crystal; space group; case; theory; remark; result
Al2CuTi2; I4mm, no. 107; (001) in-plane biaxial strain of +2%; DFT (r2SCAN); -; out-of-plane strain normal to (001) -1.995 %
CaB2S4; Cccm, no. 66; -; DFT (LDA); -; calculated smallest valence-to-conduction band gap at the same k-point 2.136 eV
InAg; P4mm, no. 99; P4mm starting geometry; PET-OMAD-S (machine-learned potential); -; ΔEf 0.0 eV/atom
WPtS4; R-3m, no. 166; -; r2SCAN+rVV10; -; "crystallographic density Dx 7.271 g/cm^3; average distance from each atom to its closest neighbor 2.403 Å; cell length a 3.393 Å; cell parameter along the c axis 34.86 Å; mean S-site bond distance (CN = 3) 2.403 Å"
GdPdSn; P-62m; -; hybrid DFT (HSE06); without LO-TO splitting; highest-frequency Γ mode without LO–TO splitting 183 1/cm
titanium orthosilicate (TiSiO4); I41/a, no. 88; uniaxially strained by +1.5% along [110]; TASK; -; calculated E_gap 3.1 eV
Pb4H6Cl10Si4; P-1, no. 2; uniaxially strained by -2.4% along [100]; HSE06+D3(BJ); -; average volume per atom 24 Å3/atom
Ni3V2; I4/mmm, no. 139; -; MACE-MPA-0 (machine-learned potential); -; "VRH shear modulus G 71.38 GPa; Young's modulus E in the Hill approximation 189.5 GPa; elastic modulus C11 284.6 GPa; elastic modulus C12 96.60 GPa; elastic modulus C13 146.1 GPa; elastic modulus C33 320.5 GPa"